Computed values

When an O atom (bonded to 2 In, 1 Ga and 2 Zn; to 1 In, 1 Ga and 2 Zn without the defect; 2.61 Å from the defect) at interstitial H (charge +1; as a hydroxyl; nearest metals Zn at 2.4 Å, Ga at 2.5 Å, In at 2.7 Å, In at 2.7 Å and In at 3.0 Å) in a-InGaZnO (In:Ga:Zn = 5:1:6) is calculated with r2SCAN meta-GGA (remark: such values missed their lab check; a learned potential made the glass; includes a lasting rearrangement of the glass), the ¹⁷O QCC (C_Q) is -2.26 MHz and the electric field gradient asymmetry parameter is 0.46. When a substrate-free HfO2 film with a thickness of 8 cation layers, cut parallel to the (101) plane of the polar Pca21 crystal (polar axis c, with 3 × (O added as a peroxide) on each face per 36 Å² cell) is calculated with r2SCAN+rVV10 (remark: not checked against measurements), the cation layer 1–2 spacing (numbering from the +P face) is 1.677 Å and the cation layer 2–3 spacing (numbering from the +P face) is 2.049 Å. We ran TASK on r2SCAN geometries on monoclinic β-Ga2O3 (C2/m) with 1.11% of the O atoms replaced by S (6.3×10²⁰ cm⁻³) (periodic array of neutral dopants, site beside 3 Ga (1 of them tetrahedral), at the undoped r2SCAN lattice, no spin-orbit coupling) (remark: not checked against measurements) and found that its shift of the lowest VBM sublevel (doped − undoped) is -0.049 eV, its spectral weight of the lowest VBM-derived level is 44 %, its energy shift upon doping of the second-lowest component of the split valence band maximum is -0.001 eV, its spectral weight in the next-to-lowest level arising from valence band edge splitting is 30 %, its shift of the third-lowest valence-band-edge sublevel upon doping is 0.464 eV and its spectral weight of the third-lowest level into which the valence band edge splits is 12 %. We ran r2SCAN meta-GGA on gallium phosphide (GaP) [F-43m] (in shear on (111) along [11-2], other stresses relaxed) and found that its relative volume change at 21% shear strain is -0.9 %, its relative volume change at 24.5% shear strain is -1.3 %, its relative volume change at 28% shear strain is -1.8 %, its relative volume change at 31.5% shear strain is -2.4 %, its relative volume change at 35% shear strain is -3.2 % and its relative volume change at 38.5% shear strain is -3.9 %. When an O atom (bonded to 4 In; 3.21 Å from the defect) at two interstitial H from a split H2 (charge 0; as one H on metal and a hydroxyl; the metals nearest to either H are Zn at 1.7 Å, In at 2.1 Å, In at 2.6 Å, In at 2.8 Å and In at 2.9 Å) in amorphous ternary oxide containing indium and zinc in a mole ratio of 2 to 1 is calculated with HSE06 on r2SCAN geometries (remark: such values missed their lab check; a learned potential made the glass; the sign means little, as η is near 1), the ¹⁷O QCC (C_Q) is -1.94 MHz. We ran r2SCAN+rVV10 on rev-vdW-DF2 geometries on an ordered monolayer of the carboxylic acid C11H5F17O2 (R-COOH → RCOO* + H*, R = 1H,1H,2H,2H-perfluorodecyl, H* on a surface anion) on bare GaN(10-10) (2.43 molecules per nm², 2 per cell) (remark: this kind of calculation missed its lab check; such changes were mostly too negative) and found that its work function shift relative to the uncoated surface, from the vacuum potential step in the absence of band bending is -0.04 eV. When Nb_{Bi} in tellurobismuthite (bismuth telluride) is calculated with DD-RSH-CAM, the nearest-neighbour Nb–Te distance, charge state -1 is 2.89 Å and the Nb displacement from the ideal lattice site, charge state -1 is 0.20 Å. We ran r2SCAN+rVV10 on a gain peak (mostly the C-H stretch of CH3 bonded to N; the lower in wavenumber of 2 such) in the infrared difference spectrum (after less before, reacting groups only, field normal to the surface, 20 cm-1 line width) of the step SiMe3(NMe2) → SiMe3* + NMe2* on Mo(110) with no preadsorbed species (1.1 nm² cell) (remark: such values missed their lab check in r2SCAN+rVV10; the product may have lower forms) and found that its vibrational frequency in the harmonic approximation is 2868 cm^-1.